| formula | symmetry | case | theory | calculated band gap [eV] | observed |
|---|---|---|---|---|---|
| Nd3BaN | Pm-3m | - | AM05+U+SOC | 0.00 | - |
| tungstenite (WS$_{2}$) | P6$_{3}$/mmc | -0.75% equibiaxial strain in (0001) | HSE06+D3(BJ) | 1.59 | unstrained WS2 (2H, P63/mmc): band gap 1.4 eV (bulk, indirect) |
| Ca2PtAu | P4/mmm | - | HISS | 0.00 | - |
| tetragonal Sn$_{2}$PtSrSi | I4mm | - | HISS | 0.00 | - |
| stannite-type SnCdCu$_{2}$Te$_{4}$ | - | under uniaxial strain of -1.6% in the [001] direction | r2SCAN meta-GGA | 0.17 | - |
| tetragonal Al$_{2}$ZnMgSr | I$\bar{4}$m2 | - | HISS | 0.00 | - |
| monoclinic ordered In$_{0.5}$Ga$_{0.5}$Y$_{2}$N$_{3}$ | Cm | - | HSE06 hybrid DFT | 2.06 | - |
| rhombohedral Mg$_{2}$BaAs$_{2}$O$_{8}$ | R$\bar{3}$ | P = 4.5 GPa | DD-r2SCANH | 7.64 | - |
| Bi2S3 | P21/c | - | HISS | 1.40 | Bi2S3 (orthorhombic, Pnma): band gap 1.3 eV |
| trigonal Bi$_{2}$SrO$_{6}$ | P$\bar{3}$1m | +3% equibiaxial strain in (10$\bar{1}$0) | HSE06 hybrid DFT | 2.80 | unstrained Bi2SrO6 (P-31m): optical gap 2.0 eV (diffuse reflectance) |
| cubic V$_{3}$Hf | Fm$\bar{3}$m | - | HSE06 hybrid DFT | 0.00 | - |
| AgN2Te | P-1 | - | DSH+SOC | 1.01 | - |
| Ta4Pt3 | P6/mmm | - | HSE06 hybrid DFT | 0.00 | - |
| tetragonal AlGaBeSe$_{4}$ | I$\bar{4}$ | +1.6% (001) biaxial strain, out-of-plane dimension fixed | r2SCAN meta-GGA | 2.18 | - |
| trigonal VW$_{3}$C$_{2}$Si$_{2}$ | P3m1 | at the lattice parameters of W$_{3}$TiC$_{2}$Si$_{2}$ | HSE06 hybrid DFT | 0.00 | - |
| orthorhombic SnGe$_{8}$Si$_{3}$ | Pmm2 | - | v2-sregTM | 0.24 | - |
| Cu2ZnSnS4 | I-42m | +3% uniaxial strain along [100], other dimensions held | HSE06 hybrid DFT | 1.03 | - |
| orthorhombic ordered Ga$_{0.25}$Sc$_{0.25}$In$_{0.5}$N | Cmmm | - | HSE06 hybrid DFT | 1.99 | - |
| cubic ordered Mg$_{0.25}$Cd$_{0.75}$S | P$\bar{4}$3m | - | DFT-LDA | 1.50 | - |
| trigonal Hg$_{4}$Mg$_{2}$Se$_{5}$Te | P3m1 | - | r2SCAN meta-GGA | 0.00 | - |
| tetragonal AlScBeSe$_{4}$ | I$\bar{4}$ | at the lattice parameters of BeGaAlSe$_{4}$ | DD-r2SCANH | 3.56 | - |
| MgCdZn4O6 | P3m1 | - | HSE06 hybrid DFT | 1.81 | - |
| tetragonal CuAg$_{2}$GeS$_{4}$ | I$\bar{4}$ | - | HSE12s | 0.00 | - |
| cubic SnCdCs$_{2}$Br$_{6}$ | Fm$\bar{3}$m | - | r2SCANh | 2.04 | - |